Q: What does LAK on r²SCAN geometries give for a Ga atom (bonded to 5 O; 3.44 Å from the defect) at interstitial H (charge -1; as H on metal; nearest metals Ga at 1.6 Å, In at 2.0 Å, In at 3.3 Å, Ga at 3.4 Å and Ga at 3.5 Å) in a-InGaO (In:Ga = 1:5) (remark: such values missed their lab check; a learned potential made the glass; usually not the lowest form at this charge)?
A: The ⁷¹Ga quadrupole coupling constant (C_Q) is 14.6 MHz.

Task: estimate the r²SCAN result for a Ga atom (bonded to 4 O at 1.80 to 1.93 Å) in a-InGaO (In:Ga = 1:2) (defect-free, quenched sample 4) (remark: such values missed their lab check; a learned potential made the glass).
Answer: ⁷¹Ga quadrupole coupling constant (C_Q) -23.3 MHz and η (EFG) 0.89

Q: What does r²SCAN give for a Ga atom (bonded to 5 O; 3.59 Å from the defect) at an O vacancy holding one H (charge -1; as H on metal; the missing O was bonded to 2 Ga and 1 Zn; nearest metals Ga at 1.6 Å, Zn at 1.8 Å, Ga at 3.1 Å, Zn at 3.4 Å and Ga at 3.5 Å) in a-GaZnO (Ga:Zn = 2:1) (remark: such values missed their lab check; a learned potential made the glass; metals trap two of the electrons)?
A: The ⁷¹Ga quadrupole coupling constant (C_Q) is 12.5 MHz and the η (EFG) is 0.45.

Q: What does HSE06 on r²SCAN geometries give for a Ga atom (bonded to 4 O; 2.32 Å from the defect) at interstitial H (charge -1; as H on metal; nearest metals Ga at 1.6 Å, Ga at 2.3 Å, Ga at 3.0 Å, Ga at 3.1 Å and Ga at 3.2 Å) in amorphous Ga2O3 (remark: such values missed their lab check; a learned potential made the glass; usually not the lowest form at this charge)?
A: The ⁷¹Ga quadrupole coupling constant (C_Q) is -18.8 MHz.

Q: What does r²SCAN give for a Ga atom (bonded to 4 O; 2.82 Å from the defect) at an O vacancy holding one H (charge +1; as H on metal; the missing O was bonded to 3 Ga; nearest metals Ga at 1.9 Å, Ga at 2.4 Å, Ga at 2.8 Å, Zn at 2.9 Å and Zn at 3.4 Å) in a-GaZnO (Ga:Zn = 1:1) (remark: such values missed their lab check; a learned potential made the glass)?
A: The ⁷¹Ga quadrupole coupling constant (C_Q) is -19.9 MHz and the η (EFG) is 0.75.

Q: What does r²SCAN give for a Ga atom (bonded to 4 O at 1.84 to 1.89 Å) in amorphous oxide with a metal composition of In:Ga:Zn = 3:2:1 (defect-free, quenched sample 5) (remark: such values missed their lab check; a learned potential made the glass)?
A: The ⁷¹Ga quadrupole coupling constant (C_Q) is 7.2 MHz and the η (EFG) is 0.65.

Task: estimate the LAK on r²SCAN geometries result for a Ga atom (bonded to 4 O and 1 H; to 5 O without the defect; 2.13 Å from the defect) at an O vacancy holding two H (charge 0; as two H on metals; the missing O was bonded to 3 Ga; nearest metals Ga at 1.8 Å, Ga at 2.1 Å, Ga at 2.2 Å, Ga at 3.1 Å and Zn at 3.4 Å) in a-GaZnO (Ga:Zn = 5:1) (remark: such values missed their lab check; a learned potential made the glass).
Answer: ⁷¹Ga quadrupole coupling constant (C_Q) 30.9 MHz

Q: What does HSE06 on r²SCAN geometries give for a Ga atom (bonded to 4 O; 2.61 Å from the defect) at an O vacancy (charge +2; the missing O was bonded to 2 Ga and 1 Zn; nearest metals Zn at 2.0 Å, Ga at 2.3 Å, Ga at 2.6 Å, In at 3.0 Å and Ga at 3.7 Å) in amorphous oxide with a metal composition of In:Ga:Zn = 1:4:1 (remark: such values missed their lab check; a learned potential made the glass; includes a lasting rearrangement of the glass)?
A: The ⁷¹Ga quadrupole coupling constant (C_Q) is 24.4 MHz.

Task: estimate the HSE06 on r²SCAN geometries result for a Ga atom (bonded to 5 O at 1.91 to 2.00 Å) in amorphous oxide with a metal composition of In:Ga:Zn = 2:1:2 (defect-free, quenched sample 7) (remark: such values missed their lab check; a learned potential made the glass).
Answer: ⁷¹Ga quadrupole coupling constant (C_Q) 17.3 MHz

Task: estimate the HSE06 on r²SCAN geometries result for a Ga atom (bonded to 4 O; 3.18 Å from the defect) at interstitial H (charge -1; as a hydroxyl; nearest metals Zn at 2.4 Å, In at 2.7 Å, In at 3.1 Å, Ga at 3.1 Å and Ga at 3.2 Å) in amorphous In-Ga-Zn oxide (In:Ga:Zn = 4:1:1) (remark: such values missed their lab check; a learned potential made the glass; it may ionize in a larger cell; metals trap two of the electrons, and in HSE06 such forms are almost never as stable as charge +1; includes a lasting rearrangement of the glass).
Answer: ⁷¹Ga quadrupole coupling constant (C_Q) 17.8 MHz

Task: estimate the r²SCAN result for a Ga atom (bonded to 4 O at 1.83 to 1.94 Å) in amorphous In-Ga-Zn oxide (In:Ga:Zn = 1:3:6) (defect-free, quenched sample 8) (remark: such values missed their lab check; a learned potential made the glass).
Answer: ⁷¹Ga quadrupole coupling constant (C_Q) -10.8 MHz and η (EFG) 0.83

Q: What does LAK on r²SCAN geometries give for a Ga atom (bonded to 4 O; 3.33 Å from the defect) at interstitial H (charge -1; as a hydroxyl; nearest metals Ga at 2.4 Å, Ga at 2.5 Å, In at 3.1 Å, Ga at 3.3 Å and Ga at 3.3 Å) in amorphous oxide with a metal composition of In:Ga:Zn = 1:2:1 (remark: such values missed their lab check; a learned potential made the glass; metals trap two of the electrons, and in HSE06 such forms are almost never as stable as charge +1; includes a lasting rearrangement of the glass)?
A: The ⁷¹Ga quadrupole coupling constant (C_Q) is 16.7 MHz.